First-principles data

Q: What does MS-B86bl give for TiNb (P-6m2) (3/3 superlattice)?
A: The theoretical band gap is 0.00 eV.

Q: What does revTPSS give for NbZn2Tl (P4/mmm)?
A: The reflectance at 589 nm is 50.22 %, the refractive index at 589 nm is 3.790, the extinction coefficient at 589 nm is 2.740, the refractive index at 193 nm is 0.910 and the extinction coefficient at 193 nm is 3.102.

Task: estimate the r²SCAN result for BaSr2TeSeS (P1) (1 + 1 superlattice).
Answer: hole mass (harmonic mean over directions) 0.544 m_e

Task: estimate the r2SCAN+D3(BJ) result for Hf2Sn2S2Se5Te (P3m1) (4/4 superlattice).
Answer: formation energy -0.99 eV per atom